According to PBEsol, Cd substituting for Pd (10-fold site) in Pd3S (Cmcm) (1 in 24) has a substitutional energy of 0.28 eV. At the r2SCAN level, W substituting for Mo (site 2 of 2) in Mo2Ir5Pt (Amm2) (1 in 8) shows a substitutional energy of -0.01 eV. According to r2SCAN, the point defect Zr_W (15-fold site) in W₅Si₃ (C2/c) (1 in 20) has a substitutional energy of -1.21 eV. According to r2SCAN, the point defect Tl_Rb (site 2 of 2) in CsRb₄I₅ (R3̄m) (1 in 12) has a substitutional energy of 1.99 eV. According to r2SCAN, the point defect Pb_Sc (site 3 of 3) in Sc₃InAl₃N₇ (Cm) (1 in 9) (remark: doubtful: the cells may differ in a second way, such as a distortion that only some of them made, so their differences needn't come from the stated change) has a substitutional energy of 8.03 eV. At the HSE06+D3(BJ) level, Cl substituting for Se (site 2 of 5) in Ga4Al4Te3Se5 (P3m1) (1 in 20) (remark: doubtful: it includes the strain energy of another functional's geometry) shows a substitutional energy of 1.00 eV. According to SevenNet-0 (machine-learned potential), the point defect S_O in Ba₂OTe (P4/nmm) (1 in 8) has a substitutional energy of 2.00 eV. At the r2SCAN+rVV10 level, the point defect Nb_Ta in Ta₃Mn (Pm3̄n) (1 in 24) shows a substitutional energy of 0.04 eV. At the HSE06 level, the point defect In_Sn in SrSnGe (P3m1) (1 in 9) (remark: doubtful: it includes the strain energy of another functional's geometry) shows a substitutional energy of 0.04 eV. According to HSE06, Ge substituting for C in TlBC4N4 (C2/c) (1 in 16) has a substitutional energy of 2.68 eV. According to PBEsol, the point defect Nb_Ti in Cs₂TiP₂ (Ibam) (1 in 6) has a substitutional energy of 0.92 eV. At the optB86b-vdW level, Se substituting for As (4-fold site) in KCd2Zn2As3 (R-3m) (1 in 12) (remark: doubtful: it includes the strain energy of another functional's geometry) shows a substitutional energy of -0.43 eV.